| crystal | case | functional | remark | result |
|---|---|---|---|---|
| amorphous Ta2O5 surface with OH at an areal density of 4.7 nm⁻² | C atom (in C8H26HfN4; bonded to 3 H and N; C-N 1.46 Å) of reacted Hf(NMe2)4 (turned into C8H26HfN4 (with H2 from the slab, on O)), 0.79 nm⁻² coverage | HSE06 ΔSCF on r²SCAN+rVV10 geometries | its lab check passed, but had no case like this; one small patch, and a learned potential made the glass; the surface is metastable, as it has a lower form; other products may be lower | C 1s BE (vs. E_vac of the adsorbate-free surface, one-point calibration to experiment) 289.85 eV |
| short-circuited Ir(110)/ZrO2(001)/Ir(110) capacitor with a polar Pca2_1 film | 8 cation planes thick, fcc Ir strained to fit the film, abrupt single-domain model, polarization counted from cubic fluorite, polarized from bottom to top, with one O moved from the film's outermost layer into the electrode at the bottom interface, one per 80 Å², neutral cell, planes counted from the interface that the polarization points away from | r²SCAN+rVV10 | not checked against measurements | out-of-plane polar off-centering of cations relative to anions in cation plane 2 0.30 Å; out-of-plane polar off-centering of cations relative to anions in cation plane 3 0.31 Å; out-of-plane polar off-centering of cations relative to anions in cation plane 4 0.31 Å; out-of-plane polar off-centering of cations relative to anions in cation plane 5 0.32 Å; out-of-plane polar off-centering of cations relative to anions in cation plane 6 0.33 Å; out-of-plane polar off-centering of cations relative to anions in cation plane 7 0.34 Å |